Simulation summary

orthorhombic Sn2CdPb2SeTe4 (Amm2); vdW-DF (remark: doubtful: it includes the strain energy of another functional's geometry); energy of mixing from Sn2Pb3SeTe4 and Sn2Cd3SeTe4 in the I4/mmm structure: 1.939 meV/atom
orthorhombic Sn2Cd2PbSeTe4 (Cmmm); vdW-DF (remark: doubtful: it includes the strain energy of another functional's geometry); energy of mixing from Sn2Pb3SeTe4 and Sn2Cd3SeTe4 in the I4/mmm structure: 8.928 meV/atom